DFT results

Cl2F2La2Se [R-3m, no. 166], -1.2% strain applied along the [1-100] axis; r2SCAN+D3(BJ) (remark: without LO-TO splitting); highest zone-center phonon frequency 333 cm-1
CdPb3Se2Te2 [R-3m, no. 166]; rev-vdW-DF2 (remark: doubtful); mean electron effective mass 0.18 m_e
HfMg2N4Ti [P2/m, no. 10]; rSCAN; hole mass (harmonic mean over directions) 0.449 m_e
Sr3MgO4 [Cmmm]; DFT-PBEsol; volume 15.1 Å³/atom
AlAs2Ga3InSb3 [Cm, no. 8]; DFT-HSE06; shortest distance from In to its first shell of neighbours 2.766 Å; longest distance from In to its first shell of neighbours 2.793 Å
BrHIY [P63mc, no. 186], +1% strain applied along the [0001] axis; revTPSS; calculated smallest direct gap 3.566 eV
Nb4S5Se3 [P3m1, no. 156]; rVV10; formation energy -1.02 eV/atom
GaV [Cmcm, no. 63], same cell size and shape as TaGa; MACE-MPA-0 (machine-learned potential); lowest optical phonon at the zone centre (negative if imaginary) 69.08 cm⁻¹
O4Sc2Zn [R3m, no. 160]; vdW-DF-cx+U; mean electron effective mass 0.81 m_e
Au4BiIn4Sb3 [P-43m, no. 215]; MACE-MPA-0 (machine-learned potential); bulk modulus 58 GPa
Cd2SiS4 [I-42m], +2% uniaxial strain along [100]; DFT-PBEsol; static dielectric constant 9.2
CaCuO2 [C2/m], on the lattice of CaAuO2; DFT-HSE06; calculated band gap 1.32 eV; vs experimental value: unstrained CaCuO2 (P4/mmm): band gap 1.5 eV
BeSe3Te2Zn4 [Imm2, no. 44], -1% strain applied along the [010] axis; PET-OMat-S (machine-learned potential); volume 24.4 Å³/atom
L21 Fe2GaMn; PET-OMat-S (machine-learned potential) (remark: not the ground state); lowest optical phonon at the zone centre (negative if imaginary) 208.9 cm⁻¹
Ba2OTe [P4/mmm, no. 123]; TPSS; calculated band gap 1.13 eV; vs experimental value: Ba2OTe (P4/nmm): optical gap 3.0 eV (approximate value)
Ag5Au [Pmmm]; MACE-MPA-0 (machine-learned potential) (remark: without LO-TO splitting); highest zone-center phonon frequency 143 cm-1